Calculations on Ni (nickel) (+1.6% isotropic strain within the (111) plane) with CHGNet 0.3.0 (machine-learned potential) yield an energy relative to the unstrained cell of 5.635 meV/atom and a mean in-plane stress, positive in tension of 4.527 GPa.